Calculated properties

At the MS2 level, Pd (palladium) (Fm-3m) shows a D(E) averaged from about 0.2 eV below to about 0.2 eV above E_F of 1.919 states/eV per atom and an average Fermi velocity of 3.118 10⁵ m/s. According to MACE-MPA-0 (machine-learned potential), SrCaSTe (R3m) (remark: without LO-TO splitting) has a highest-frequency Γ mode without LO–TO splitting of 192 cm⁻¹. At the r²SCAN level, SnPbZrNbO6 (Imm2) (-1.5% uniaxial strain along [100]) shows a lattice parameter a of 5.704 Å, a length of lattice vector b of 5.887 Å, a lattice parameter c of 8.404 Å, a density ρ of 7.132 g/cm³, an average nearest-neighbor distance of 2.079 Å and a shortest center-to-vertex distance in the Sn coordination polyhedron of 2.378 Å. According to GFN1-xTB (tight binding), B6N5Sb (R32) (remark: doubtful: it relaxed to a cell whose proportions differ from the given one's by over 8%) has a directional harmonic mean hole mass ⟨1/m_h*⟩⁻¹ of 0.641 mₑ. According to PET-MAD-S 1.6 (machine-learned potential), Ga₃Y₂Sb₅ (Imm2) (remark: doubtful: it relaxed to a cell whose proportions differ from the given one's by over 8%) has a lowest Γ-point phonon frequency excluding acoustic modes (imaginary reported as negative) of 24.42 cm⁻¹. At the PET-MAD-S 1.6 (machine-learned potential) level, Ge₂C₃ (R3m) (remark: doubtful: it includes the strain energy of another functional's geometry) shows a ΔH_f of 0.84 eV/atom. At the r²SCAN level, InGaAlP₃ (P3m1) (+2% isotropic strain within the (0001) plane) shows an atomic volume of 22.8 Å^3/atom. According to PET-MAD-S 1.6+D3(BJ) (machine-learned potential), Al3As2P (P3m1) has an atomic volume of 21.8 Å^3/atom.